crystal; symmetry; case; theory; remark; result
alpha-Al2O3; -; complex formed by fluorine incorporated on the oxygen sublattice and hafnium incorporated on the aluminum sublattice, charge-state-specific ground-state geometry; HSE06; not checked against measurements; "relaxation volume of the defect with charge 0 18.2 Å³; biaxial strain coefficient of the formation energy, (001) plane, tensile strain positive, charge state q = 0 -537 meV/%; rate of change of the formation energy with uniaxial-stress tensile strain along [100], q = 0, lowest value over orientations -198 meV/%; rate of change of the formation energy with uniaxial-stress tensile strain along [100], q = 0, highest value over orientations -171 meV/%"
diamond cubic Si; Fd-3m; Au on Si's site next to interstitial Cr, in its lowest form at each charge; DD-r2SCAN; -; "relaxation volume for q = -1, EF at the VBM 9.9 Å³; defect relaxation volume in charge state -1 at EF = E_CBM 12.6 Å³; (dE_f/dε_∥)_min over orientations, (001) biaxial strain, tension positive, q = -1, EF = E_VBM -120 meV/%; (dE_f/dε_∥)_max over orientations, (001) biaxial strain, tension positive, q = -1, EF = E_VBM -55 meV/%; dE_f/dε for uniaxial stress ∥ [110] (ε > 0 in tension, q = -1, EF = E_VBM, min. over orientations) -59 meV/%; strain coefficient of the formation energy (tension positive) for uniaxial loading along [110] with free lateral relaxation, most positive over orientations, charge -1, Fermi level at EV 0 meV/%"
zinc-blende GaP; F-43m; complex formed by cadmium incorporated on the gallium sublattice and nitrogen incorporated on the phosphorus sublattice, charge-state-specific ground-state geometry; r2SCAN; not checked against measurements; "relaxation volume for q = -1, EF at the VBM -12.4 Å³; defect relaxation volume in charge state -1 at EF = E_CBM -9.3 Å³; change in formation energy per unit tensile biaxial strain in the (001) plane for charge state -1 with the Fermi level at the valence band maximum 78 meV/%; dE_f/dε for uniaxial stress ∥ [110] (ε > 0 in tension, q = -1, EF = E_VBM, min. over orientations) 29 meV/%; strain coefficient of the formation energy (tension positive) for uniaxial loading along [110] with free lateral relaxation, most positive over orientations, charge -1, Fermi level at EV 48 meV/%"
Ta2N; P-31m; argon in an interstitial position, preferred site, Ar with 6 Ta and 6 N as neighbors, host Ta displaced from regular lattice positions; r2SCAN; rough, from a coarse k-mesh; Ω_rel 17.6 Å³